Calculated properties

r2SCAN meta-GGA predicts that ZnBiF6 (space group #148) has an electronic density of states at the Fermi level N(EF) of 0.27 per eV per atom.
r2SCAN meta-GGA predicts that Zn3AuSc2 (space group #25) has an electronic density of states at the Fermi level N(EF) of 0.50 per eV per atom.
r2SCAN meta-GGA gives Ga4Ru2Zr3 (space group #12) an electronic density of states at the Fermi level N(EF) of 0.65 per eV per atom.
r2SCAN meta-GGA gives Pt7Ge2B2 (space group #65) an electronic density of states at the Fermi level N(EF) of 0.21 per eV per atom.
r2SCAN meta-GGA predicts that LaPt2GaSi (space group P4/nmm) has an electronic density of states at the Fermi level N(EF) of 0.50 per eV per atom.
r2SCAN meta-GGA predicts that Sc2PtGa3 (space group P3m1) has an electronic density of states at the Fermi level N(EF) of 0.54 per eV per atom.
r2SCAN meta-GGA predicts that Ba2Pd4Ga3Si (space group P-4m2) has an electronic density of states at the Fermi level N(EF) of 0.53 per eV per atom.
r2SCAN meta-GGA predicts that TiMg6Y (space group #123) has an electronic density of states at the Fermi level N(EF) of 0.29 per eV per atom.
r2SCAN meta-GGA predicts that Al3CoTi12 (space group #123) has an electronic density of states at the Fermi level N(EF) of 1.02 per eV per atom.
r²SCAN+rVV10 gives YbPo (space group #225) an electronic density of states at the Fermi level N(EF) of 0.28 per eV per atom.
r²SCAN+rVV10 predicts that O2Zn2F6 (space group #13) has an electronic density of states at the Fermi level N(EF) of 0.13 per eV per atom.
r2SCAN meta-GGA gives Pt6Cu5Au (space group Immm) an electronic density of states at the Fermi level N(EF) of 0.82 per eV per atom.